When SrDyCuSe3 (Pnma) is calculated with HSE06 (remark: without spin-orbit coupling), the HSE06 hole complexity factor is 2.1, the HSE06 hole effective mass along the lightest direction is 0.63 m0, the largest principal hole effective mass (HSE06) is 1.78 m0, the smallest HSE06-calculated vertical energy distance from the hole band to the next band near the VB edge is 0.00 eV, the assured N_v*K* for holes (HSE06) is 2.1 and the assured HSE06 hole DOS effective mass is 1.33 m0.
We ran HSE06 on InSiS3 (R-3) and found that its HSE06 hole complexity factor is 2.9, its HSE06 hole effective mass along the lightest direction is 0.90 m0, its largest principal hole effective mass (HSE06) is 0.92 m0, its smallest HSE06-calculated vertical energy distance from the hole band to the next band near the VB edge is 0.60 eV, its assured N_v*K* for holes (HSE06) is 2.9 and its assured HSE06 hole DOS effective mass is 1.84 m0.
When Ag2MgSiSe4 (I-42m) is calculated with HSE06, the HSE06 hole complexity factor is 2.6, the HSE06 hole effective mass along the lightest direction is 0.77 m0, the largest principal hole effective mass (HSE06) is 3.14 m0, the smallest HSE06-calculated vertical energy distance from the hole band to the next band near the VB edge is 0.10 eV, the assured N_v*K* for holes (HSE06) is 0.7 and the assured HSE06 hole DOS effective mass is 0.86 m0.
We ran HSE06 on AcPtI (P-3m1) and found that its HSE06 hole complexity factor is 17.5, its HSE06 hole effective mass along the lightest direction is 0.76 m0, its largest principal hole effective mass (HSE06) is 10 m0, its smallest HSE06-calculated vertical energy distance from the hole band to the next band near the VB edge is 1.10 eV, its assured N_v*K* for holes (HSE06) is 7.5 and its assured HSE06 hole DOS effective mass is 4.00 m0.
When CuCd2GaTe4 (I-42m) is calculated with HSE06, the HSE06 hole complexity factor is 0.8, the HSE06 hole effective mass along the lightest direction is 0.44 m0, the largest principal hole effective mass (HSE06) is 0.48 m0, the smallest HSE06-calculated vertical energy distance from the hole band to the next band near the VB edge is 0.06 eV, the assured N_v*K* for holes (HSE06) is 0.8 and the assured HSE06 hole DOS effective mass is 0.41 m0.
When HgCdSeS (R3m) is calculated with HSE06, the HSE06 hole complexity factor is 1.3, the HSE06 hole effective mass along the lightest direction is 0.29 m0, the largest principal hole effective mass (HSE06) is 2.74 m0, the smallest HSE06-calculated vertical energy distance from the hole band to the next band near the VB edge is 0.16 eV, the assured N_v*K* for holes (HSE06) is 1.3 and the assured HSE06 hole DOS effective mass is 0.49 m0.
When ordered CuAlTe0.5S1.5 (C2) is calculated with HSE06, the HSE06 hole complexity factor is 1.2, the HSE06 hole effective mass along the lightest direction is 0.61 m0, the largest principal hole effective mass (HSE06) is 1.73 m0, the smallest HSE06-calculated vertical energy distance from the hole band to the next band near the VB edge is 0.05 eV, the assured N_v*K* for holes (HSE06) is 1.1 and the assured HSE06 hole DOS effective mass is 0.92 m0.
We ran HSE06 on Ag2CdGeTe2Se2 (C2) and found that its HSE06 hole complexity factor is 1.0, its HSE06 hole effective mass along the lightest direction is 0.37 m0, its largest principal hole effective mass (HSE06) is 0.93 m0, its smallest HSE06-calculated vertical energy distance from the hole band to the next band near the VB edge is 0.09 eV, its assured N_v*K* for holes (HSE06) is 1.0 and its assured HSE06 hole DOS effective mass is 0.50 m0.
We ran HSE06 on ordered In0.5Al0.5P (I-42d) and found that its HSE06 hole complexity factor is 1.8, its HSE06 hole effective mass along the lightest direction is 0.61 m0, its largest principal hole effective mass (HSE06) is 0.68 m0, its smallest HSE06-calculated vertical energy distance from the hole band to the next band near the VB edge is 0.01 eV, its assured N_v*K* for holes (HSE06) is 1.8 and its assured HSE06 hole DOS effective mass is 0.96 m0.
When MgIn2Te4 (I-4) is calculated with HSE06, the HSE06 hole complexity factor is 1.1, the HSE06 hole effective mass along the lightest direction is 0.64 m0, the largest principal hole effective mass (HSE06) is 0.65 m0, the smallest HSE06-calculated vertical energy distance from the hole band to the next band near the VB edge is 0.03 eV, the assured N_v*K* for holes (HSE06) is 1.1 and the assured HSE06 hole DOS effective mass is 0.67 m0.
We ran HSE06 on AgGaTe2 (I-42d) and found that its HSE06 hole complexity factor is 0.9, its HSE06 hole effective mass along the lightest direction is 0.25 m0, its largest principal hole effective mass (HSE06) is 0.53 m0, its smallest HSE06-calculated vertical energy distance from the hole band to the next band near the VB edge is 0.11 eV, its assured N_v*K* for holes (HSE06) is 0.9 and its assured HSE06 hole DOS effective mass is 0.36 m0.
When In2SiS4 (C2/m) is calculated with HSE06, the HSE06 hole complexity factor is 7.4, the HSE06 hole effective mass along the lightest direction is 0.18 m0, the largest principal hole effective mass (HSE06) is 1.75 m0, the smallest HSE06-calculated vertical energy distance from the hole band to the next band near the VB edge is 1.73 eV, the assured N_v*K* for holes (HSE06) is 3.2 and the assured HSE06 hole DOS effective mass is 1.01 m0.
We ran HSE06 on HoAgTe2 (P-421m) (remark: without spin-orbit coupling) and found that its HSE06 hole complexity factor is 1.0, its HSE06 hole effective mass along the lightest direction is 0.34 m0, its largest principal hole effective mass (HSE06) is 0.45 m0, its smallest HSE06-calculated vertical energy distance from the hole band to the next band near the VB edge is 0.16 eV, its assured N_v*K* for holes (HSE06) is 1.0 and its assured HSE06 hole DOS effective mass is 0.39 m0.
When Ag2GeS3 (Cmc21) is calculated with HSE06, the HSE06 hole complexity factor is 1.7, the HSE06 hole effective mass along the lightest direction is 0.69 m0, the largest principal hole effective mass (HSE06) is 2.17 m0, the smallest HSE06-calculated vertical energy distance from the hole band to the next band near the VB edge is 0.04 eV, the assured N_v*K* for holes (HSE06) is 1.6 and the assured HSE06 hole DOS effective mass is 1.62 m0.
We ran HSE06 on HgZn3Se4 (P-43m) and found that its HSE06 hole complexity factor is 2.0, its HSE06 hole effective mass along the lightest direction is 0.70 m0, its largest principal hole effective mass (HSE06) is 0.70 m0, its smallest HSE06-calculated vertical energy distance from the hole band to the next band near the VB edge is 0.00 eV, its assured N_v*K* for holes (HSE06) is 2.0 and its assured HSE06 hole DOS effective mass is 1.10 m0.
We ran HSE06 on Cu2CdSiSe2S2 (C2) and found that its HSE06 hole complexity factor is 1.5, its HSE06 hole effective mass along the lightest direction is 0.41 m0, its largest principal hole effective mass (HSE06) is 1.88 m0, its smallest HSE06-calculated vertical energy distance from the hole band to the next band near the VB edge is 0.04 eV, its assured N_v*K* for holes (HSE06) is 1.5 and its assured HSE06 hole DOS effective mass is 0.90 m0.
We ran HSE06 on GeSi15 (P1) and found that its HSE06 hole complexity factor is 3.0, its HSE06 hole effective mass along the lightest direction is 0.35 m0, its largest principal hole effective mass (HSE06) is 0.37 m0, its smallest HSE06-calculated vertical energy distance from the hole band to the next band near the VB edge is 0.00 eV, its assured N_v*K* for holes (HSE06) is 3.0 and its assured HSE06 hole DOS effective mass is 0.76 m0.
We ran HSE06 on CuAl3P2Se2 (P-4m2) and found that its HSE06 hole complexity factor is 1.3, its HSE06 hole effective mass along the lightest direction is 0.89 m0, its largest principal hole effective mass (HSE06) is 1.84 m0, its smallest HSE06-calculated vertical energy distance from the hole band to the next band near the VB edge is 0.04 eV, its assured N_v*K* for holes (HSE06) is 1.3 and its assured HSE06 hole DOS effective mass is 1.30 m0.
We ran HSE06 on AgCd2InS4 (Cm) and found that its HSE06 hole complexity factor is 3.2, its HSE06 hole effective mass along the lightest direction is 0.35 m0, its largest principal hole effective mass (HSE06) is 19.58 m0, its smallest HSE06-calculated vertical energy distance from the hole band to the next band near the VB edge is 0.15 eV, its assured N_v*K* for holes (HSE06) is 2.8 and its assured HSE06 hole DOS effective mass is 1.70 m0.
We ran HSE06 on AlN (F-43m) and found that its HSE06 hole complexity factor is 10.9, its HSE06 hole effective mass along the lightest direction is 1.37 m0, its largest principal hole effective mass (HSE06) is 1.37 m0, its smallest HSE06-calculated vertical energy distance from the hole band to the next band near the VB edge is 0.00 eV, its assured N_v*K* for holes (HSE06) is 6.9 and its assured HSE06 hole DOS effective mass is 5.04 m0.
We ran HSE06 on ordered Mg0.25Cd0.5Zn0.25Te (I-4) and found that its HSE06 hole complexity factor is 1.8, its HSE06 hole effective mass along the lightest direction is 0.61 m0, its largest principal hole effective mass (HSE06) is 0.61 m0, its smallest HSE06-calculated vertical energy distance from the hole band to the next band near the VB edge is 0.00 eV, its assured N_v*K* for holes (HSE06) is 1.8 and its assured HSE06 hole DOS effective mass is 0.91 m0.
When BeTe (F-43m) is calculated with HSE06, the HSE06 hole complexity factor is 2.2, the HSE06 hole effective mass along the lightest direction is 0.39 m0, the largest principal hole effective mass (HSE06) is 0.39 m0, the smallest HSE06-calculated vertical energy distance from the hole band to the next band near the VB edge is 0.00 eV, the assured N_v*K* for holes (HSE06) is 2.2 and the assured HSE06 hole DOS effective mass is 0.64 m0.
We ran HSE06 on HgCd2TeSe2 (Cmc21) and found that its HSE06 hole complexity factor is 0.9, its HSE06 hole effective mass along the lightest direction is 0.57 m0, its largest principal hole effective mass (HSE06) is 0.95 m0, its smallest HSE06-calculated vertical energy distance from the hole band to the next band near the VB edge is 0.05 eV, its assured N_v*K* for holes (HSE06) is 0.9 and its assured HSE06 hole DOS effective mass is 0.68 m0.
When PtGeS (Pca21) is calculated with HSE06, the HSE06 hole complexity factor is 3.2, the HSE06 hole effective mass along the lightest direction is 0.32 m0, the largest principal hole effective mass (HSE06) is 0.72 m0, the smallest HSE06-calculated vertical energy distance from the hole band to the next band near the VB edge is 0.09 eV, the assured N_v*K* for holes (HSE06) is 2.9 and the assured HSE06 hole DOS effective mass is 0.88 m0.
When HgAu2SnSeS3 (Cm) is calculated with HSE06, the HSE06 hole complexity factor is 2.2, the HSE06 hole effective mass along the lightest direction is 0.28 m0, the largest principal hole effective mass (HSE06) is 6.10 m0, the smallest HSE06-calculated vertical energy distance from the hole band to the next band near the VB edge is 1.13 eV, the assured N_v*K* for holes (HSE06) is 2.2 and the assured HSE06 hole DOS effective mass is 1.12 m0.
When AgCuHgSiS4 (I-4) is calculated with HSE06, the HSE06 hole complexity factor is 1.6, the HSE06 hole effective mass along the lightest direction is 1.09 m0, the largest principal hole effective mass (HSE06) is 1.24 m0, the smallest HSE06-calculated vertical energy distance from the hole band to the next band near the VB edge is 0.03 eV, the assured N_v*K* for holes (HSE06) is 1.3 and the assured HSE06 hole DOS effective mass is 1.34 m0.
We ran HSE06 on CdAs2 (I4122) and found that its HSE06 hole complexity factor is 1.2, its HSE06 hole effective mass along the lightest direction is 0.35 m0, its largest principal hole effective mass (HSE06) is 0.80 m0, its smallest HSE06-calculated vertical energy distance from the hole band to the next band near the VB edge is 0.41 eV, its assured N_v*K* for holes (HSE06) is 0.9 and its assured HSE06 hole DOS effective mass is 0.26 m0.
When AgZn2InTe4 (I-42m) is calculated with HSE06, the HSE06 hole complexity factor is 0.8, the HSE06 hole effective mass along the lightest direction is 0.41 m0, the largest principal hole effective mass (HSE06) is 0.52 m0, the smallest HSE06-calculated vertical energy distance from the hole band to the next band near the VB edge is 0.06 eV, the assured N_v*K* for holes (HSE06) is 0.8 and the assured HSE06 hole DOS effective mass is 0.39 m0.
When ordered Cu2Cd0.5Zn0.5SiS4 (P-42m) is calculated with HSE06, the HSE06 hole complexity factor is 1.6, the HSE06 hole effective mass along the lightest direction is 1.01 m0, the largest principal hole effective mass (HSE06) is 1.05 m0, the smallest HSE06-calculated vertical energy distance from the hole band to the next band near the VB edge is 0.02 eV, the assured N_v*K* for holes (HSE06) is 1.5 and the assured HSE06 hole DOS effective mass is 1.38 m0.
When Pb2Se5 (P1) is calculated with HSE06, the HSE06 hole complexity factor is 1.4, the HSE06 hole effective mass along the lightest direction is 0.30 m0, the largest principal hole effective mass (HSE06) is 2.01 m0, the smallest HSE06-calculated vertical energy distance from the hole band to the next band near the VB edge is 0.42 eV, the assured N_v*K* for holes (HSE06) is 1.4 and the assured HSE06 hole DOS effective mass is 0.59 m0.
We ran HSE06 on Mg2Sn2AsP3 (C2) and found that its HSE06 hole complexity factor is 1.1, its HSE06 hole effective mass along the lightest direction is 0.36 m0, its largest principal hole effective mass (HSE06) is 1.01 m0, its smallest HSE06-calculated vertical energy distance from the hole band to the next band near the VB edge is 0.04 eV, its assured N_v*K* for holes (HSE06) is 1.1 and its assured HSE06 hole DOS effective mass is 0.60 m0.
When InGaS3 (P61) is calculated with HSE06, the HSE06 hole complexity factor is 2.5, the HSE06 hole effective mass along the lightest direction is 1.80 m0, the largest principal hole effective mass (HSE06) is 4.62 m0, the smallest HSE06-calculated vertical energy distance from the hole band to the next band near the VB edge is 0.01 eV, the assured N_v*K* for holes (HSE06) is 2.4 and the assured HSE06 hole DOS effective mass is 4.88 m0.